GW (G0W0 from PBE) run on Janus SnSSe in P3m1 finished: calculated smallest direct gap = 1.855 eV
GW (G0W0 from PBE) run on PbSiCl6 in P312 finished: calculated smallest direct gap = 5.565 eV
HSE06@PBE run on tin dioxide in P3221 finished: calculated smallest direct gap = 3.283 eV [experiment: SnO2 (P42/mnm): band gap 3.6 eV (0 K)]
HSE06@PBE run on YLuSe2F2 in R-3m, ε_biax = -0.8% in the (0001) plane finished: calculated smallest direct gap = 3.721 eV